r2SCAN molecular dynamics run on hexagonal GaN (gallium nitride) (P63mc, No. 186), Ga primary knock-on atom (PKA), wurtzite, PKA bonded to 4 N, 192-atom supercell at 0 K, recoil direction [-0.73 1 -0.27 -0.28], 43° from the direction to a bonded neighbor, impact parameter 1.0 Å with the N atom 3.6 Å ahead finished: maximum displacement of the primary knock-on atom after a recoil of 35.7 eV = 3.06 Å, maximum displacement of the primary knock-on atom after a recoil of 42.8 eV = 3.25 Å, maximum displacement of the primary knock-on atom after a recoil of 51.4 eV = 3.57 Å, maximum displacement of the primary knock-on atom after a recoil of 56.3 eV = 3.97 Å, maximum displacement of the primary knock-on atom after a recoil of 61.6 eV = 4.86 Å
r2SCAN molecular dynamics run on Sb2Te3 (antimony(III) telluride), Te primary knock-on atom (PKA), tetradymite, 3 × Sb coordination, 140-atom box at 0 K, r2SCAN+rVV10 equilibrium lattice, recoil about 3° off [000-1] and 121° off a bond, impact parameter 2.2 Å to the Sb atom 4.8 Å downstream finished: maximum displacement of the primary knock-on atom after a recoil of 6.91 eV = 3.18 Å, maximum displacement of the primary knock-on atom after a recoil of 8.29 eV = 3.64 Å, maximum displacement of the primary knock-on atom after a recoil of 9.95 eV = 4.02 Å, maximum displacement of the primary knock-on atom after a recoil of 10.9 eV = 4.94 Å, maximum displacement of the primary knock-on atom after a recoil of 11.9 eV = 5.63 Å
r2SCAN molecular dynamics run on cubic AlSb (aluminum antimonide) (F-43m, No. 216), Al primary knock-on atom (PKA), 144-atom cell, T = 0 K, struck atom bound to 4 Sb atoms, initial momentum tilted about 3° from [100] and 53° from the direction of a bonding partner, Sb atom 4.7 Å forward along the recoil axis at a lateral offset of 2.0 Å finished: maximum displacement of the primary knock-on atom after a recoil of 6.91 eV = 3.10 Å, maximum displacement of the primary knock-on atom after a recoil of 8.29 eV = 3.58 Å, maximum displacement of the primary knock-on atom after a recoil of 9.95 eV = 3.95 Å, maximum displacement of the primary knock-on atom after a recoil of 11.9 eV = 4.25 Å, maximum displacement of the primary knock-on atom after a recoil of 13.1 eV = 4.39 Å, maximum displacement of the primary knock-on atom after a recoil of 14.3 eV = 6.46 Å
r2SCAN molecular dynamics run on Si2N2O (disilicon dinitride oxide), N primary knock-on atom (PKA), sinoite structure, c < b < a, PKA bonded to 3 Si, 200-atom supercell, 0 K, recoil away from a neighbor about 3° off their bond axis, 60° from the direction to a bonded neighbor, 14° from the c axis, impact parameter 1.1 Å with the N atom 2.5 Å ahead finished: maximum displacement of the primary knock-on atom after a recoil of 11.9 eV = 1.48 Å, maximum displacement of the primary knock-on atom after a recoil of 14.3 eV = 2.33 Å, maximum displacement of the primary knock-on atom after a recoil of 15.7 eV = 2.84 Å, maximum displacement of the primary knock-on atom after a recoil of 17.2 eV = 2.96 Å
r2SCAN molecular dynamics run on MoS2 (molybdenum disulphide), Mo primary knock-on atom (PKA), 2H stacking, PKA with 6 bonded S, 150-atom cell, 0 K, lattice from r2SCAN+rVV10, launched along [-1 0.52 0.48 0.11] (36° from a bonded neighbour), path 0.9 Å from the Mo atom 3.0 Å in front finished: maximum displacement of the primary knock-on atom after a recoil of 6.91 eV = 0.83 Å, maximum displacement of the primary knock-on atom after a recoil of 11.9 eV = 1.22 Å, maximum displacement of the primary knock-on atom after a recoil of 17.2 eV = 1.75 Å, maximum displacement of the primary knock-on atom after a recoil of 20.6 eV = 1.91 Å, maximum displacement of the primary knock-on atom after a recoil of 24.8 eV = 2.07 Å, maximum displacement of the primary knock-on atom after a recoil of 29.7 eV = 2.56 Å
r2SCAN molecular dynamics run on cubic InP (indium phosphide) (F-43m, No. 216), In primary knock-on atom (PKA), primary knock-on atom with 4 bonds to P, initial velocity along [0.27 -0.77 1], 48° from head-on with a bonded neighbor, aimed 1.0 Å wide of the In atom 4.0 Å ahead, 144-atom system at 0 K finished: maximum displacement of the primary knock-on atom after a recoil of 17.2 eV = 5.29 Å
r2SCAN molecular dynamics run on ordered In0.5Ga0.5As, As primary knock-on atom (PKA), CuAu-ordered zinc blende lattice, site with 2 Ga and 2 In neighbours, 144-atom simulation cell at 0 K, recoil launched about 3° from [111] and 70° from the nearest bond direction, its line passing 2.2 Å from the As atom 3.3 Å in front finished: maximum displacement of the primary knock-on atom after a recoil of 6.91 eV = 2.34 Å, maximum displacement of the primary knock-on atom after a recoil of 8.29 eV = 2.63 Å, maximum displacement of the primary knock-on atom after a recoil of 9.09 eV = 2.84 Å, maximum displacement of the primary knock-on atom after a recoil of 9.95 eV = 3.49 Å